Simulation summary

RuCoB2 (P21/m); SCAN; volume: 8.6 A^3/atom
Mg5ZnO6 (P31m), at 10 GPa; optB88-vdW; volume: 10.8 A^3/atom